DFT results

- rocksalt ScC: linear response in r2SCAN electron-phonon coupling λ in r2SCAN 0.60
- HfZrN2 (R-3m): linear response in r2SCAN electron-phonon coupling λ in r2SCAN 0.87
- Cu1 Ga5 Sc1 (P4/mmm, tetragonal): linear response in r2SCAN electron-phonon coupling λ in r2SCAN 0.61
- B1 Ge2 Ir3 Sc3 (P-62m, hexagonal): linear response in r2SCAN electron-phonon coupling λ in r2SCAN 0.53
- Dy2 Ga1 Pd2 (C2/c, monoclinic): linear response in r2SCAN electron-phonon coupling λ in r2SCAN 0.49
- Pr7 Pt3 (P6_3mc, hexagonal): linear response in r2SCAN electron-phonon coupling λ in r2SCAN 0.64
- Ga3 Sc2 Zn3 (Pmmm, orthorhombic): linear response in r2SCAN electron-phonon coupling λ in r2SCAN 0.36
- Si1 Ta1 Zr1 (Pnma, orthorhombic): linear response in r2SCAN electron-phonon coupling λ in r2SCAN 0.31
- Au1 B1 Pd4 (C2/c, monoclinic): linear response in r2SCAN electron-phonon coupling λ in r2SCAN 0.17
- Au2 Si2 Y1 (I4/mmm, tetragonal): linear response in r2SCAN electron-phonon coupling λ in r2SCAN 0.39
- Ge4 La3 Ni4 (Immm, orthorhombic): linear response in r2SCAN electron-phonon coupling λ in r2SCAN 0.65
- Hf1 N3 Zr2 (P-3m1, trigonal): linear response in r2SCAN electron-phonon coupling λ in r2SCAN 0.86
- RuZn5 (Immm): linear response in r2SCAN electron-phonon coupling λ in r2SCAN 0.32
- N5 Nb1 Sc4 (I4/m, tetragonal): linear response in r2SCAN electron-phonon coupling λ in r2SCAN 0.68
- Ga1 O1 Zr3 (Cmcm, orthorhombic): linear response in r2SCAN electron-phonon coupling λ in r2SCAN 0.46
- La1 Mg4 Y1 (F-43m, cubic): linear response in r2SCAN electron-phonon coupling λ in r2SCAN 0.74